Calculated properties

At the PBE0-D3(BJ)//ωB97X-D3(BJ) level, the gas-phase electron-impact dissociative ionization e + BCl2Br → BClBr⁺ + Cl + 2e (remark: not checked against measurements) shows a thermochemical threshold energy at 0 K of 12.31 eV. According to DFT (r2SCAN), an O atom (bonded to 2 In and 1 Zn; 2.79 Å from the defect) at an O vacancy holding one H (charge -1; as H on metal; the missing O was bonded to 1 In, 1 Ga and 1 Zn; nearest metals Ga at 1.9 Å, Zn at 1.9 Å, In at 2.2 Å, In at 3.5 Å and Ga at 3.5 Å) in a-In–Ga–Zn–O with cation ratio In:Ga:Zn = 2:1:2 (remark: not checked against measurements; a learned potential made the glass; it may ionize in a larger cell; metals trap two of the electrons, and in HSE06 such forms are almost never as stable as charge +1; without the cell's charged background, about 0.2 eV higher per unit of positive charge; with the core hole its sign may differ) has an initial-state O 1s binding-energy shift (relative to its element's mean in the defect-free film) of -0.73 eV and an initial-state O 1s binding-energy shift (relative to the same atom without the defect) of 0.17 eV. According to optB88-vdW//r2SCAN+rVV10, the reaction O-H* + HfCpCl3 → O-HfCl3* + CpH (HfCpCl3 = trichloro(cyclopentadienyl)hafnium) on H/O/TiN(111) with a full O layer on the next-layer N sites and an H:O ratio of 1:3, H sitting on O (slab cell with a surface area of 0.93 nm²) (remark: not checked against measurements) has a reaction energy (from the separated reactants to the adsorbed products) of -1.68 eV, a reaction energy (from the separated reactants to the separated products) of -1.19 eV and a desorption energy of the gaseous product of 0.50 eV. At the ωB97M-V//PBE0-D3(BJ) level, the gas-phase reaction [GaH2Br]2 → 2 GaH2Br (remark: not checked against measurements) shows a dissociation enthalpy at 298 K of 98.4 kJ/mol, a Gibbs energy of reaction at 298 K and 1 bar of 50 kJ/mol, a Gibbs energy of reaction at 500 K and 1 bar of 17 kJ/mol and a Gibbs energy of reaction at 700 K and 1 bar of -16 kJ/mol. At the r2SCAN+rVV10 level, tetragonal (P42/nmc) ZrO2 with Mg on 3.12% of the cation sites and compensating vacancies on 1.56% of the O sites (stress-free, one quasi-random Zr31MgO63 cell) (remark: this method missed its lab check) shows an energy relative to the polar Pca21 phase of 15.5 meV per formula unit. At the DFT (LDA) level, KTaO3 crystallized in a perovskite lattice ((001) film at 0% biaxial strain, space group Pm-3m) (remark: not checked against measurements) shows a calculated band gap of 2.10 eV. At the r2SCAN + T-matrix and Boltzmann transport level, Ti substituting for Ga in alpha-gallium(III) nitride (N_defect = 1e20 cm^-3, charge state +1, free-carrier scattering omitted) (remark: this method missed its lab check on dopants that give free carriers) shows a mean phonon-defect scattering rate from the mass change alone (1 THz) of 0.0044 ns⁻¹, a mean phonon-defect scattering rate from the mass change alone (1.5 THz) of 0.022 ns⁻¹, a mean phonon-defect scattering rate from the mass change alone (2 THz) of 0.073 ns⁻¹, a mean phonon-defect scattering rate from the mass change alone (3 THz) of 0.40 ns⁻¹, a mean phonon-defect scattering rate from the mass change alone (4 THz) of 1.8 ns⁻¹ and a mean phonon-defect scattering rate from the mass change alone (6 THz) of 14 ns⁻¹. According to transition-state theory on r2SCAN+rVV10, the reaction [C4H9O3P]H* + HfCl4 → [C4H9O3P]HfCl3* + HCl at a full inhibitor layer of butylphosphonic acid (bound by BuPO3H2 → PC4H10O3* + ½ H2; 5.9 per nm²), less one molecule per cell, on pristine Mo(110) (supercell area 1.54 nm², p_gas = 10 Pa) (remark: not checked against measurements; a higher saddle may lie on the way; a lower path may exist; the reference layer relaxed to a lower form; with estimated vibrations) has a log10 of the net rate per site in s⁻¹, ignoring competing reactions (150 °C) of -23.4, a log10 of the net rate per site in s⁻¹, ignoring competing reactions (250 °C) of -19.0 and a log10 of the net rate per site in s⁻¹, ignoring competing reactions (350 °C) of -16.0. According to ωB97M-V/SMD//B3LYP-D4, the intermediate in the aqueous cleavage of the Si-F bond of Si(OSiH3)3-F (a cluster model of fluorinated SiO2) by H3PO4 (3 further explicit waters, etchant at 1 mol/L, associative path; at this point: adduct) has a Si-F Wiberg bond order (bond to the leaving group) of 0.45, an intrinsic atomic orbital charge on the central Si of 1.90 e and an intrinsic atomic orbital charge on the leaving F of -0.61 e. At the r2SCAN+rVV10 level, Si(110)-H surface (one H on each top Si atom) at an adsorbed HCl coverage of 3.2 per nm² (A = 1.25 nm² per surface cell) (remark: a rebuilt layer, which a real surface needn't reach) shows a number of broken back bonds in the cell of 4. At the ωB97M-V//ωB97X-D3(BJ) level, gaseous SF3Cl (name: chlorotrifluorosulfur) shows an adiabatic electron affinity of 2.23 eV. At the LC-ωPBE-D3(BJ)/SMD//B3LYP-D4 level, the aqueous cleavage of the Si-O bond of Si(CH3)(OH)2-OSiH3 (a cluster model of a low-k organosilicate) by water (helped by H2SO4) (3 further explicit waters, etchant at 1 mol/L, its parts already together, an alternative to the lowest path found, associative path) (remark: this method missed its lab check) shows a Gibbs energy barrier at 25 °C (largest rise from the reactants or any minimum reached first) of 85.3 kJ/mol. According to HSE06 (relaxed in HSE06), N on O's site in amorphous In-Ga-Zn oxide (In:Ga:Zn = 3:2:1) (at an O site originally bonded to Ga at 1.85 Å, Ga at 1.97 Å, In at 2.25 Å, In at 2.63 Å) (remark: a learned potential made the glass; not checked against measurements, and a related check on crystals missed; one site in one model; includes a lasting rearrangement of the glass) has a reaction energy of filling the O vacancy (negative if favourable) (from ½N2, charge 0 when empty and -1 when filled, Fermi level at the conduction band minimum) of -0.42 eV and a reaction energy of filling the O vacancy (negative if favourable) (from ½N2, charge +2 when empty and -1 when filled, Fermi level at the conduction band minimum) of -0.30 eV. According to r2SCAN+rVV10//rev-vdW-DF2, C2H2* dissociation to 2 CH* on Rh(111) pre-covered with 4.0 I atoms/nm² (lateral cell area: 1.01 nm²) (remark: the same calculation in rev-vdW-DF2 missed its lab check on clean surfaces' barriers; only an estimate, as no saddle converged; the slab's lower magnetic state isn't used; the clean surface's value is doubtful) has an energy of the transition state less that on the clean surface, both relative to the gas of 0.49 eV. At the DFT (r2SCAN) level, a substrate-free layer, 1.71 nm thick, parallel to the (0001) plane of ruthenium metal (Ru) (P63/mmc, No. 194) (slab of 8 atomic layers, ordered N adlayer (7.9 atoms/nm²) on the top surface) shows a relaxed interlayer spacing (layers 1 and 2 from the top) of 2.131 Å, a relaxed interlayer spacing (layers 2 and 3 from the top) of 2.162 Å and a relaxed interlayer spacing (layers 3 and 4 from the top) of 2.122 Å. According to G0W0@r2SCAN + r2SCAN relaxation energies, W substituting for In in indium gallium zinc oxide (ZnInGaO4) (R3m, No. 160) (remark: spin-orbit coupling matters here, and is left out; less sure for a partly filled d or f shell; the host's gap may be too narrow; not converged with the cell's size; not checked against measurements) has a transition level above valence band (+3/+2) of 2.26 eV. At the a collision-limit estimate on PBE0-D3(BJ) level, the gas-phase reaction Ir(CO)3(NO) → Ir(CO)2(NO) + CO (remark: not checked against measurements) shows a log10 of an upper bound on the high-pressure rate constant in s⁻¹ (200 °C) of 3.5, a log10 of an upper bound on the high-pressure rate constant in s⁻¹ (300 °C) of 6.1 and a log10 of an upper bound on the high-pressure rate constant in s⁻¹ (400 °C) of 7.9. At the PBE0-D3(BJ)//ωB97X-D3(BJ) level, the gas-phase ion-pair formation e⁻ + Sn(nBu)Cl2 → Sn(nBu)Cl⁺ + Cl⁻ + e⁻ (remark: not checked against measurements) shows a thermochemical threshold energy at 0 K of 6.89 eV. At the DFT-PBEsol level, the band of the umbrella of CH3 bonded to Si (3 modes per cell) at the reacting site after the step O-H* + SiMe3(NMe2) → O-SiMe3* + HNMe2 on hydroxylated bixbyite In2O3(111), with 3.4 bridging OH per nm² (1.8 nm² cell) (remark: such values missed their lab check in r2SCAN+rVV10; the product may have lower forms) shows a harmonic wavenumber (intensity-weighted mean) of 1196 cm-1. At the scalar-relativistic Hartree-Fock level, a neutral Ca atom interacting with a neutral Ge atom in vacuum (lowest-energy state found, zero impact parameter, as a function of c.m. collision energy) (remark: not checked against measurements) shows a distance of closest approach (at 1000 eV) of 0.526 Å and a distance of closest approach (at 3000 eV) of 0.3577 Å. According to hybrid DFT (HSE06), a vacancy of Ge in zinc-blende SiGe (F-43m) (an ordered alloy, charge -1, spin 1/2, about Cs symmetry, nucleus: Ge with 4 Si at 2.40 to 2.47 Å, 5.62 Å from the atom with the most spin) (remark: a lower, rearranged state exists; the state is in doubt; the ground state is unsure; the isotropic part lacks core polarization) has an isotropic ⁷³Ge hyperfine coupling a of -24.8 MHz and an axial ⁷³Ge hyperfine coupling b (A∥ = a + 2b) of -2.94 MHz. At the r2SCAN-D4//ωB97X-D3(BJ) level, gaseous HfF⁻ (triplet, anion of: hafnium monofluoride) (remark: the singlet is spin-contaminated, so the true gap is probably about twice this; more diffuse functions might bind the anion more; the ion is at best metastable) shows an electronic energy of the singlet relative to the triplet of 0.06 eV. According to rev-vdW-DF2//r2SCAN+rVV10, the ligand transfer F* + Si(CH3)4 → CH3* + SiF(CH3)3, which hands CH3 to a top Hf atom (originally bonded to 5 F and 1 O) on a-HfO2 surface, F surface density 6.7 nm⁻² (A = 1.19 nm² per surface cell) (remark: not checked against measurements; one patch of a glass that a learned potential made; the surface is metastable, as it has a lower form) has an adsorption energy before reaction (negative if bound) of -0.52 eV, a reaction energy (from the separated reactants to the separated products) of 0.68 eV, a reaction energy (from the separated reactants to the adsorbed products, before desorption) of 0.43 eV and a desorption energy of the gaseous product of 0.26 eV. According to PBEsol on r2SCAN+rVV10 geometries, the Mo/o-Hf0.5Zr0.5O2/Mo stack in short circuit ((001)-oriented Pca2_1 film, (110)-oriented metal) (thickness: 8 cation planes, alloy: ordered, electrodes: bcc Mo strained to the film, model: abrupt, single-domain, P reference: cubic fluorite, top interface: 100% Al on the outermost cation sites and 1/2 O removed per site, P direction: bottom to top) (remark: the same calculation in HSE06 missed its lab check) has an electron barrier (interface that the polarization points away from) of 1.32 eV, an electron barrier (interface that the polarization points toward) of 0.78 eV, a hole barrier (interface that the polarization points away from) of 2.70 eV and a hole barrier (interface that the polarization points toward) of 3.24 eV.